Simulation summary

cyclo[CH$_{2}$CH$_{2}$CHCHCHCHCHCH]* → cyclo[CH$_{2}$CHCHCHCHCHCHCH]* + H* step on η2-CuAl(001) (Al/Cu termination, axes b < c < a)
functional: rev-vdW-DF2
remark: not checked against measurements
reaction energy with each species adsorbed separately: 0.40 eV